## ordered In0.5Al0.5F3 [No. 225]
r2SCAN results
cell volume per atom: 14.4 Å^3/atom

## Fe3Co2As4 [No. 8]
r2SCAN results
cell volume per atom: 14.8 Å^3/atom

## LiCaCuSnS4 [I-4]
r2SCAN+rVV10 results
E_f: -1.11 eV atom⁻¹

## K17Na12 [No. 217]
r2SCAN results
shear modulus μ: 2 GPa
E: 5 GPa